{"compound": "TiMo2Si2C5", "space_group": "P3m1", "method": "DFT (PBEsol)", "mean atomic volume [Å³ per atom]": 11.7}
{"compound": "Rh2ZnAl", "space_group": "No. 123", "method": "MACE-MPA-0 (machine-learned potential)", "mean atomic volume [Å³ per atom]": 13.7}
{"compound": "AuCd", "space_group": "No. 166", "method": "DFT (PBEsol)", "N(E) within ~0.2 eV of E_F [states/eV per atom]": 0.307, "Hill-averaged shear modulus G_H [GPa]": 20.68, "Young's modulus (Voigt–Reuss–Hill average) [GPa]": 58.63, "second-order elastic constant C11 [GPa]": 139.7, "second-order elastic constant C12 [GPa]": 101.0, "second-order elastic constant C13 [GPa]": 102.9}
{"compound": "orthorhombic antimony(III) sulfide", "system": "ε_biax = +4.5% in the (001) plane", "method": "TASK", "calculated band gap [eV]": 1.66, "experiment": "unstrained Sb2S3 (orthorhombic, Pnma): band gap 1.7 eV (300 K)"}
{"compound": "RuPd5", "space_group": "No. 189", "system": "[11-20] axis strained uniaxially by +1.5%", "method": "r2SCAN meta-GGA", "softest optical mode frequency at q = 0 (negative if unstable) [cm⁻¹]": 90.62}
{"compound": "WMoS3Te", "space_group": "No. 156", "system": "with the lattice vectors of WVS3Te", "method": "HSE06+D3(BJ)", "softest optical mode frequency at q = 0 (negative if unstable) [cm⁻¹]": 44.86}
{"compound": "TlAsF4", "space_group": "No. 5", "method": "DFT (PBEsol)", "static dielectric constant": 13.5}
{"compound": "TaAgPtPd", "space_group": "No. 119", "method": "r2SCAN meta-GGA", "ρ_ph(300 K) in the ab plane [micro-ohm cm]": 40.19, "phonon-limited resistivity along the c axis at 300 K [micro-ohm cm]": 145.8, "electron-phonon interaction constant lambda": 0.644, "mean free path of electrons at 300 K [nm]": 3.432}
{"compound": "InGa2Al3Sb6", "space_group": "P3m1", "system": "+2% biaxial strain in the (11-20) plane", "method": "r2SCAN meta-GGA", "lattice parameter a [Å]": 4.457, "unit-cell parameter c [Å]": 22.00, "theoretical density [g/cm3]": 4.749, "average nearest-neighbor distance [Å]": 2.705, "minimum first-shell distance around Ga [Å]": 2.695, "largest Ga–ligand distance in the first coordination shell [Å]": 2.728}
{"compound": "Cs2GeCl5I", "space_group": "I4mm", "method": "N12", "remark": "without LO-TO splitting", "top zone-centre optical mode [cm⁻¹]": 294}
{"compound": "L12 VIr3", "method": "WC", "remark": "without LO-TO splitting", "top zone-centre optical mode [cm⁻¹]": 184}
{"compound": "Sr2AuAg", "space_group": "No. 123", "method": "HISS", "bulk modulus B_0 [GPa]": 30}